First-principles data

When ordered Hg₀.₄₅Cd₀.₄₅Zn₀.₁Te₀.₂S₀.₈ (P4̄) is calculated with Slack's formula on r2SCAN+rVV10's elastic constants, the lattice thermal conductivity at 300 K from the Slack model is 0.2 W m-1 K-1.
We ran Slack's formula on r2SCAN's elastic constants on Sr15LaAcHf15O48 (P1) and found that its lattice thermal conductivity at 300 K from the Slack model is 3.7 W m-1 K-1.
When Na₂Co₅O₁₀ (P1̄) is calculated with Slack's formula on r2SCAN+U+rVV10's elastic constants, the lattice thermal conductivity at 300 K from the Slack model is 2.8 W m-1 K-1.